DFT results

Compound, Space group, Theory, Color coordinate L*, a*, b* (CIELAB color), Chroma (C*_ab)
full-Heusler Co2MnAs, -, r2SCAN, 75, -4, -6, 8
SrYNi2P2, P63/mmc, r2SCAN, 76, -6, 25, 26
orthorhombic Al6IrRh5, Cmmm, r2SCAN, 72, 2, 3, 3
Zr8Rh, I4/mmm, r2SCAN, 79, 5, 2, 5
hexagonal Al5InCa5, P-6m2, r2SCAN, 79, 1, 0.00, 2
tetragonal Al2RhV, P4/mmm, r2SCAN, 78, 3, 2, 4
CoNiAs, Pnma, r2SCAN, 79, -2, 8, 8
tetragonal Al2RhRu, P4/mmm, r2SCAN, 70, -4, -2, 5
orthorhombic Ru3La2, Fdd2, r2SCAN, 81, 0.00, 1, 1
orthorhombic RhNi2La2, Immm, r2SCAN, 80, -2, 2, 3
orthorhombic RuB, Immm, r2SCAN, 68, 3, -2, 3
rhombohedral La8Sb4AsSe3, R-3m, r2SCAN+rVV10, 63, -1, -2, 2
Mg3Rh2PdSn3, P-62m, r2SCAN, 74, 5, 5, 7
rhombohedral Al2ZnAgY4, R-3m, r2SCAN, 77, 2, 1, 3
La3Ni3In8, C2/m, r2SCAN, 79, 1, 2, 2
tetragonal Ir6TaZr, P4/mmm, r2SCAN, 77, -2, -6, 7
Pd2SnTe, P-6m2, r2SCAN, 81, 2, 5, 5
cubic Mg3Dy, Fm-3m, r2SCAN, 82, -6, 7, 10
Ba2Pd3CuGe4, P-4m2, r2SCAN, 82, -3, 22, 23
tetragonal Rh2LaGe2, P4/nmm, r2SCAN, 73, 2, 1, 2
Sr3Ag3Au2, Cmcm, r2SCAN, 80, 2, 0.00, 2
orthorhombic SnGaCsTe3, Cmcm, r2SCAN+rVV10, 64, 3, -3, 4
hexagonal Ga4Mg6Ba, P-6m2, r2SCAN, 86, 0.00, -1, 1
orthorhombic BiTiSb, Ima2, r2SCAN, 80, 1, -1, 1